Simulation summary

According to PBE+D2, the (010) surface plane of orthorhombic ordered Zr0.5Ti0.5O2 (space group P2_12_12) (10.3 Å film) has an electron affinity χ of 3.78 eV.
According to optB88-vdW, cadmium replacing silver in tetragonal Mg-Ag compound MgAg (space group P4/mmm) (under +1.5% of biaxial strain in the (001) plane, 1 in 16) (remark: doubtful: it includes the strain energy of another functional's geometry) has a substitutional energy of 0.43 eV.
At the GGA-PBE level, triclinic ordered Sn0.25Ge0.125Si0.625 (space group P1) shows an average volume per atom of 24.4 Å^3/atom.
At the GGA-PBE level, the (100) surface plane of orthorhombic rhodium telluride RhTe2 (space group Pnnm) (5.4 Å film) shows a workfunction of 4.65 eV.
According to MACE-MPA-0 (machine-learned potential), a neutral missing silicon atom (site 4 of 8) in triclinic SnGe3Si8 (space group P1) (24-atom cell, from the pure elements) has a ΔE_f of 2.33 eV.
Experiment gives AlN (P63mc) an electron affinity of 1.9 eV. According to HSE06@PBE, the (11-20) surface of wurtzite AlN (space group P63mc) (9.4 Å film) has an electron affinity χ of 2.47 eV.
According to GGA-PBE, the (0001) surface plane of corundum-type In2S3 (8.8 Å film) has an electron affinity χ of 4.95 eV.
According to HSE06@PBE, the (010) surface plane of orthorhombic rubidium oxide RbO (space group Immm) (11.9 Å film) has a computed electronic band gap of 2.68 eV.
According to PBE+D3, the (11-20) surface plane of rhombohedral NaLaOSe (space group R3m) (4.0 Å film) has an electron affinity χ of 1.63 eV.
According to GGA-PBEsol, a neutral missing niobium atom in trigonal TaNbCN (space group P3m1) (36-atom cell, from the pure elements) has a ΔE_f of 3.59 eV.
At the SCAN level, the (11-20) surface of Ga3Al2P2As3 (space group R3m) (6.0 Å film) (remark: doubtful: it includes the strain energy of another functional's geometry) shows a surface energy of 0.89 J m⁻².
As measured, Na2S3 (phase not stated) has a formation enthalpy of -103.4 kcal/mol (298 K). At the PET-OMat-S+D3(BJ) (machine-learned potential) level, orthorhombic sodium sulfide Na2S3 (space group Cmc2_1) shows an enthalpy of formation of -0.82 eV atom⁻¹.
Measurements on bulk ZnS (4H, P63mc) find a band gap of 3.85 eV. According to r²SCAN, the (10-10) surface plane of 4H-ZnS (space group P6_3mc) (6.7 Å film) has a computed electronic band gap of 2.60 eV.
According to LDA, the (010) surface of CoWP (space group Pnma) (5.6 Å film) has a DOS within ~0.2 eV of E_F of 0.943 states/eV per atom.
According to GGA-PBEsol, the (001) surface plane of tetragonal tungsten niobium silicide WNbSi4 (space group I4_1/amd) (4.0 Å film) has a mean nearest-neighbor separation of 2.488 Å, a z_max − z_min of the slab's atomic positions of 2.438 Å and a min. internuclear distance of 2.438 Å.
According to PBE+D3, Zn2GeSiN4 (space group Pc) has an enthalpy of formation of -0.67 eV atom⁻¹.
According to LDA, the (11-20) surface of SrGaAl (space group P-6m2) (6.6 Å film) has a workfunction of 3.23 eV.
According to GGA-PBEsol, a neutral H interstitial in hexagonal diamond Si (space group P63/mmc) (36-atom cell) has a largest host-atom relaxation distance of 0.436 Å.
At the GGA-PBE level, rhombohedral niobium molybdenum oxide Nb3MoO6 (space group R3) (remark: doubtful: it includes the strain energy of another functional's geometry) shows an enthalpy of formation of -2.08 eV atom⁻¹.
According to GGA-PBEsol, neutral antisite bismuth on the gallium sublattice in trigonal ordered Ga0.5Al0.5Bi (space group P3m1) (36-atom cell) has a DOS within ~0.4 eV of E_F of 0.138 states/eV per atom.
At the revPBE+D3(BJ) level, sulfur replacing nitrogen (next to 2 Ge and 2 Si) in rhombohedral ordered Ge1.5Si1.5N4 (space group R-3m) (1 in 16) (remark: doubtful: it includes the strain energy of another functional's geometry) shows a substitutional energy of 2.88 eV.
At the r²SCAN level, monoclinic TiTaGe2Si2 (space group C2) shows an enthalpy of formation of -0.36 eV atom⁻¹.
According to LDA, cubic ordered Mg0.75Cd0.25O (space group P-43m) (remark: doubtful: it includes the strain energy of another functional's geometry) has a CdO–MgO mixing energy (F-43m endmembers as reference) of -7.958 meV/atom.
According to GGA-PBE, the (010) surface of W3GeSi5 (space group Fmm2) (13.8 Å film) has a mean nearest-neighbor separation of 2.556 Å, a z_max − z_min of the slab's atomic positions of 11.69 Å and a min. internuclear distance of 2.514 Å.